Calculated properties

When LaMnFeCrN4 (space group Pmm2) is calculated with r²SCAN+rVV10, the maximum local magnetic moment is 3.11 μB, the magnetization is 0.00 T, the magnitude of the spin polarisation P at the Fermi energy is 0.00 % and the magnetic energy difference ΔE = E_other − E_FM (lowest-energy other order) is -99 meV per magnetic atom.
When bismuth manganese trioxide (space group C2/c) is calculated with HSE, the maximum local magnetic moment is 4.13 μB, the magnetization is 0.76 T and the magnetic energy difference ΔE = E_other − E_FM (lowest-energy other order) is 19 meV per magnetic atom. Measurements on it find a saturation moment per atom of 0.72 μB (monoclinic perovskite). Measurements on BiMnO3 (monoclinic perovskite, C2) find an ordered moment of 3.2 μB (for Mn, 20 K, neutron powder diffraction).
We ran r²SCAN on Fe5B3 (space group I4/mcm) and found that its maximum local magnetic moment is 2.42 μB, its magnetization is 1.88 T, its magnitude of the spin polarisation P at the Fermi energy is 21 % and its magnetic energy difference ΔE = E_other − E_FM (lowest-energy other order) is 103 meV per magnetic atom.
We ran r²SCAN on AgClF (space group P4_1) and found that its maximum local magnetic moment is 0.34 μB, its magnetization is 0.00 T and its magnetic energy difference ΔE = E_other − E_FM (lowest-energy other order) is -30 meV per magnetic atom.
When chromium dichloride (space group Cmc2_1) is calculated with r²SCAN+rVV10, the maximum local magnetic moment is 3.40 μB, the magnetization is 0.00 T and the magnetic energy difference ΔE = E_other − E_FM (lowest-energy other order) is -27.5 meV per magnetic atom. Experimentally, CrCl2 (distorted rutile, Pnnm) has an ordered moment of 3.86 μB (for Cr).
When ReMn2GeC (space group Cmcm) is calculated with r²SCAN, the maximum local magnetic moment is 3.08 μB, the magnetization is 0.00 T, the magnitude of the spin polarisation P at the Fermi energy is 0.00 % and the magnetic energy difference ΔE = E_other − E_FM (lowest-energy other order) is -27.2 meV per magnetic atom.
We ran r²SCAN+U on CoGa2TiO6 (space group Pnnm) and found that its maximum local magnetic moment is 2.62 μB, its magnetization is 0.00 T and its magnetic energy difference ΔE = E_other − E_FM (lowest-energy other order) is -1.2 meV per magnetic atom.
When KNa2Sc2TiSe6 (space group C2/m) is calculated with r²SCAN (remark: the magnetic order is undecided), the maximum local magnetic moment is 0.84 μB, the magnetization is 0.01 T and the magnetic energy difference ΔE = E_other − E_FM (lowest-energy other order) is 0.0 meV per magnetic atom.
We ran r²SCAN+rVV10 on MgV2Se3 (space group P6_3/mmc) and found that its maximum local magnetic moment is 2.41 μB, its magnetization is 0.00 T and its magnetic energy difference ΔE = E_other − E_FM (lowest-energy other order) is -201 meV per magnetic atom.
When NiAu4 (space group R-3m) is calculated with r²SCAN (remark: the magnetic order is undecided), the maximum local magnetic moment is 0.98 μB, the magnetization is 0.13 T, the magnitude of the spin polarisation P at the Fermi energy is 35 % and the magnetic energy difference ΔE = E_other − E_FM (lowest-energy other order) is 1.1 meV per magnetic atom.